Computed values

The band of the bend of SiH bonded to three Si (4 modes per cell) at the reacting site after the step Ga(CH3)3(g) → Ga(CH3)2* + CH3* (at two bonded surface atoms (bare Si and bare Si)) on otherwise H-covered Si(110) (1.3 nm² cell) was studied in DFT (PBEsol) (remark: not checked against measurements; the product may have lower forms; rough, from few k-points), where its in-plane IR intensity per cell (x + y) equals 1100 km/mol. The band of the Si-O stretch of OH bonded to Si (mixed with the bend of OH bonded to Si; motion of the slab's own bonds; the higher in wavenumber of 2 such; one mode per cell) at the reacting site after the step O-H* + SiCl4 → O-SiCl3* + HCl on a-SiO2 (4.1 OH/nm²) (1.5 nm² cell) was studied in rev-vdW-DF2 (remark: not checked against measurements; one small patch, and a learned potential made the glass; the product may have lower forms; less sure, as it couples to atoms that were held), where its per-cell infrared absorption intensity for light polarized normal to the surface equals 3.9 km/mol. The band of the N-H stretch of hydrogen-bonded NH2 bonded to Hf and Si (the higher in wavenumber of 2 such; one mode per cell) at the reacting site before the step N-H* + N-Hf(NH2)3* → (N)2Hf(NH2)2* + NH3 (earlier: HfCl4 binds at N-H and loses Cl as HCl, then NH3 replaces the grafted group's Cl with NH2, releasing HCl (three times)) on β-Si3N4(0001) surface terminated with 6.0 NH2 and 6.0 NH per nm² (1.5 nm² cell) was studied in r²SCAN+rVV10 (remark: not checked against measurements), where its per-cell infrared absorption intensity for light polarized normal to the surface equals 14 km/mol. Within rev-vdW-DF2, the band of the bend of OH bonded to Ga (mixed with the bend of OH bonded to Ga and In; bend of OH bonded to two Zn; one mode per cell) at the reacting site after the step O-AlCl2* + H2O → O-AlCl(OH)* + HCl (earlier: AlCl3 monomer binds at O-H and loses Cl as HCl) on amorphous InGaZnO4 with 6.9 OH per nm² (1.2 nm² cell) (remark: not checked against measurements; one small patch, and a learned potential made the glass; the product may have lower forms) is found to have a per-cell infrared absorption intensity for light polarized normal to the surface of 7.3 km/mol.